Calculated properties

| Compound | Space group | Case | Theory | Remark | Result |
|---|---|---|---|---|---|
| ScZrCu4Ga2 | P-6m2 | (11-20) surface, 10.4 Å film | HSE06 | doubtful: it includes the strain energy of another functional's geometry | surface energy 1.79 J/m2 |
| Ir2 La2 P3 Pt2 | I-4m2 | (100) slab, d_slab = 6.1 Å | r2SCAN | - | density of states within about 0.2 eV of the Fermi level 0.611 states/eV per atom |